* SbH$_2$⁻ formation by dissociative electron capture in gaseous SbH$_2$(vinyl) with loss of a C$_2$H$_3$ radical: r2SCAN-D4//ωB97X-D3(BJ) (remark: not checked against measurements) reaction threshold energy from thermochemistry at 0 K 1.23 eV
* gas-phase dissociative electron attachment e⁻ + Si(iBu)F2 → SiF2⁻ + iBu: r2SCAN-D4//ωB97X-D3(BJ) (remark: not checked against measurements) reaction threshold energy from thermochemistry at 0 K 1.28 eV
* gas-phase dissociative ionization e⁻ + SnMe(OH)3 → SnMe(OH)2⁺ + OH + 2 e⁻: PBE0-D3(BJ)//ωB97X-D3(BJ) (remark: not checked against measurements) reaction threshold energy from thermochemistry at 0 K 10.98 eV
* dissociative electron ionisation of an isolated SiF(OH) molecule giving neutral Si(OH), F⁺ and 2 outgoing electrons: ωB97M-V//ωB97X-D3(BJ) (remark: not checked against measurements) reaction threshold energy from thermochemistry at 0 K 24.02 eV
* polar dissociation of an isolated TiCl$_2$(NH$_2$) molecule to TiCl(NH$_2$)⁺ and Cl⁻ by electron impact: r2SCAN-D4//ωB97X-D3(BJ) (remark: not checked against measurements) reaction threshold energy from thermochemistry at 0 K 8.51 eV
* gas-phase dissociative electron attachment e⁻ + Ga(SMe)3 → Ga(SMe)2⁻ + SMe: PBE0-D3(BJ)//ωB97X-D3(BJ) (remark: not checked against measurements) reaction threshold energy from thermochemistry at 0 K 1.13 eV
* gas-phase dissociative electron attachment e⁻ + Nb(O)Me3 → Nb(O)Me2 + CH3⁻: CCSD(T)//ωB97X-D3(BJ) (remark: not checked against measurements; some of this molecule's thresholds have a large triples correction) reaction threshold energy from thermochemistry at 0 K 3.07 eV
* the gas-phase ion-pair formation e⁻ + LaHCl2 → LaCl2⁺ + H⁻ + e⁻: r2SCAN-D4//ωB97X-D3(BJ) (remark: not checked against measurements) reaction threshold energy from thermochemistry at 0 K 8.05 eV
* gas-phase ion-pair formation e⁻ + Zr(vinyl)Cl3 → ZrCl3⁻ + C2H3⁺ + e⁻: B2GP-PLYP-D3(BJ)//ωB97X-D3(BJ) (remark: not checked against measurements; a ground state's spin is unsure; spin-contaminated) reaction threshold energy from thermochemistry at 0 K 10.73 eV
* gas-phase dissociative ionization e⁻ + Mo(NCMe)2 → Mo(NCMe)⁺ (rearranged) + MeCN + 2 e⁻, NCMe: acetonitrile: CCSD(T)//ωB97X-D3(BJ) (remark: not checked against measurements) reaction threshold energy from thermochemistry at 0 K 6.04 eV
* dissociative electron ionisation of an isolated SiH$_3$Br molecule giving neutral SiH$_2$Br, H⁺ and 2 outgoing electrons: B2GP-PLYP-D3(BJ)//ωB97X-D3(BJ) (remark: not checked against measurements) reaction threshold energy from thermochemistry at 0 K 17.35 eV
* gas-phase ion-pair formation e⁻ + In(OiPr)2 → In(OiPr)⁻ + OiPr⁺ (rearranged) + e⁻: B2GP-PLYP-D3(BJ)//ωB97X-D3(BJ) (remark: not checked against measurements) reaction threshold energy from thermochemistry at 0 K 6.69 eV
* gas-phase dissociative ionization e⁻ + GeH2(PMe3) → GeH(PMe3) + H⁺ + 2 e⁻: B2GP-PLYP-D3(BJ)//ωB97X-D3(BJ) (remark: not checked against measurements) reaction threshold energy from thermochemistry at 0 K 16.45 eV
* the gas-phase ion-pair formation e⁻ + GaH2(OMe) → GaH2⁺ + OCH3⁻ + e⁻: ωB97M-V//ωB97X-D3(BJ) (remark: not checked against measurements) reaction threshold energy from thermochemistry at 0 K 9.44 eV
* process e⁻ + Al(CF$_3$)$_2$ → Al(CF$_3$) + CF$_3$⁻ (dissociative attachment, gas phase): B2GP-PLYP-D3(BJ)//ωB97X-D3(BJ) (remark: not checked against measurements) reaction threshold energy from thermochemistry at 0 K -0.08 eV
* dissociative electron ionisation of an isolated SiH$_3$(OH) molecule giving neutral SiH$_2$(OH), H⁺ and 2 outgoing electrons: r2SCAN-D4//ωB97X-D3(BJ) (remark: not checked against measurements) reaction threshold energy from thermochemistry at 0 K 17.33 eV